Simulation summary

Formula & Symmetry & Case & Functional & Remark & Result \\
\hline
Cu2GeO2 & C2/c & - & PBEsol & doubtful & hole mass (harmonic mean over directions) 1.324 m_e \\
SiGeP2O & P21 & +1.5% biaxial strain in the (010) plane & PBEsol & - & hole mass (harmonic mean over directions) 0.747 m_e; energy relative to the unstrained cell 2.569 meV/atom; mean in-plane stress, positive in tension 1.551 GPa \\
GeSnSe4 & - & sheet, +1.6% biaxial strain in its plane & PBE & - & hole mass (harmonic mean over directions) 0.388 m_e; energy relative to the unstrained cell 4.970 meV/atom; mean in-plane stress, positive in tension 1.206 N/m \\
hexagonal HfSiC2 & #186 & - & PBEsol & - & hole mass (harmonic mean over directions) 0.382 m_e; shear modulus (Hill average) 56.28 GPa; Young's modulus (Hill average) 152.4 GPa; elastic constant C11 291.5 GPa; elastic constant C12 101.9 GPa \\
tetragonal Mg2SnSiN4 & #82 & biaxial ε∥ = +1%, (001) plane & PBEsol & - & hole mass (harmonic mean over directions) 1.024 m_e; energy relative to the unstrained cell 1.013 meV/atom; mean in-plane stress, positive in tension 1.367 GPa \\
monoclinic Ta3NbO10 & #6 & under biaxial strain of +1.6% in the (001) plane, other dimensions fixed & LDA & - & hole mass (harmonic mean over directions) 2.105 m_e; mean in-plane stress, positive in tension 6.891 GPa \\
cubic Sn3SiC4 & #215 & - & PBE & - & hole mass (harmonic mean over directions) 0.509 m_e \\
trigonal Cd2BeS2Se & #156 & - & PBEsol & - & hole mass (harmonic mean over directions) 0.297 m_e; shear modulus (Hill average) 17.51 GPa; Young's modulus (Hill average) 47.99 GPa; elastic constant C11 77.28 GPa; elastic constant C12 46.84 GPa \\
monoclinic Hf2ZrS6 & #12 & biaxial ε∥ = +3%, (001) plane & PBE+D3(BJ) & - & hole mass (harmonic mean over directions) 0.685 m_e; energy relative to the unstrained cell 18.69 meV/atom; mean in-plane stress, positive in tension 4.492 GPa \\
rhombohedral K4CdP2 & #166 & [11-20] axis strained uniaxially by -1.6% & r2SCAN & doubtful & hole mass (harmonic mean over directions) 2.389 m_e \\
T2-phase sodium niobate & - & biaxial ε∥ = +1%, (110) plane & PBEsol & doubtful & hole mass (harmonic mean over directions) 1.631 m_e \\
rhombohedral perovskite BiAlO3 & - & biaxial ε∥ = -2.25%, (0001) plane & r2SCAN & doubtful & hole mass (harmonic mean over directions) 1.858 m_e \\
tetragonal CuGaI4 & #82 & - & PBEsol & - & hole mass (harmonic mean over directions) 0.726 m_e \\
rhombohedral Mg3ZnSn2O8 & #166 & - & PBEsol+D3(BJ) & doubtful & hole mass (harmonic mean over directions) 1.849 m_e \\
monoclinic InGa5N6 & #8 & biaxial ε∥ = -0.5%, (001) plane & PBEsol & - & hole mass (harmonic mean over directions) 0.399 m_e; energy relative to the unstrained cell 0.652 meV/atom; mean in-plane stress, positive in tension -1.671 GPa \\
tetragonal tungsten trisulfide & #113 & at 0.5 gigapascals & PBE+D3(BJ) & - & hole mass (harmonic mean over directions) 0.842 m_e \\